Simulation summary

With r²SCAN+SOC, we obtain for hexagonal intermetallic MoNi7 in P-6m2, No. 187 an electronic density of states near the Fermi level (within about 0.4 eV) of 1.383 states/eV per atom.
Calculations on trigonal intermetallic RhPt4Pd7 in P-3m1, No. 164 with r²SCAN+SOC yield an electronic density of states near the Fermi level (within about 0.4 eV) of 1.537 states/eV per atom.
Calculations on a slab cut parallel to the (10-10) plane of hafnium aluminum boride Hf2AlB6 (thickness ≈ 9 Å, indexed as {11-20} in the underlying hexagonal cell, Ti substituted for the outermost Hf) with HSEsol+SOC yield an electronic density of states near the Fermi level (within about 0.2 eV) of 0.348 states/eV per atom.
With r²SCAN+D3(BJ)-ATM, we obtain for the (100) surface of BaSrCdAs2 in Cmc21 (4.5 Å film) an ionization energy of 2.54 eV.
With r2SCAN meta-GGA, we obtain for BaLaTi2O6 in P4/mmm a unit cell dimension a of 3.972 Å and a c lattice constant of 7.899 Å.
With r²SCAN+D3(BJ), we obtain for the neutral Ga vacancy (site 1 of 2) in trigonal Ga2In2SSe3 in P3m1, No. 156 (periodic cell with 32 atoms) an average outward relaxation of the first-neighbor shell around the defect of -0.035 Å and a largest atomic shift in the host crystal of 0.576 Å.
Calculations on tetragonal niobium chromium nitride Nb4CrN5 in I4/m, No. 87 with DFT (PBEsol) yield a formation enthalpy of -1.05 eV atom⁻¹.
Calculations on the (11-20) surface of MgZn2O3 in P-3m1 (7.5 Å film) with HSE06 hybrid DFT yield a mean NN distance of 2.041 Å, a geometric slab thickness excluding atomic radii of 5.919 Å and a minimum nearest-neighbour distance of 1.987 Å.
Calculations on orthorhombic hafnium zirconium zinc phosphide Hf2ZrZnP in Cmc2_1, No. 36 with PET-OMAD-S (machine-learned potential) yield a volume per atom of 18.9 A^3/atom.
With HSE06 hybrid DFT, we obtain for the (110) surface of tetragonal intermetallic Hf5NbRh4 in P4/mmm, No. 123 (7.0-Å-thick slab) a work function Φ of 4.11 eV.
Calculations on VTe2H in R3m with DFT-LDA (remark: doubtful: it includes the strain energy of another functional's geometry) yield a formation enthalpy of -0.36 eV atom⁻¹.
With DD-r²SCANH, we obtain for a neutral Ag-on-Rb antisite in Rb2AgCoCl6 in Fm-3m (40-atom cell) (remark: doubtful: the k-points may have missed a band edge, or a crossing of bands) a computed max. energy gap near EF of 3.044 eV and a computed E_gap (HOMO-LUMO) of 3.044 eV.